DFT results

crystal	space group	functional	result	experiment
KSbTe2	R-3m	r2SCAN+rVV10	ρ 4.93 g cm⁻³; energy relative to the most stable decomposition products -12 meV/atom; cohesive energy 2.79 eV atom⁻¹	-
orthorhombic CeMoN2	Pnma	DFT (r2SCAN)	ρ 8.67 g cm⁻³; energy relative to the most stable decomposition products -91 meV/atom; cohesive energy 6.05 eV atom⁻¹; electronic density of states at the Fermi level N(EF) 0.26 per eV per atom	-
hexagonal HfRuP	-	DFT (r2SCAN)	ρ 11.55 g cm⁻³; energy relative to the most stable decomposition products 14 meV/atom; cohesive energy 6.49 eV atom⁻¹; electronic density of states at the Fermi level N(EF) 0.70 per eV per atom	-
arsenopyrite-type RuSbTe	P21/c	r2SCAN+rVV10	ρ 8.78 g cm⁻³; energy relative to the most stable decomposition products 15 meV/atom; cohesive energy 4.34 eV atom⁻¹	density 8.87 g/cm³ (arsenopyrite type, 298 K, X-ray density)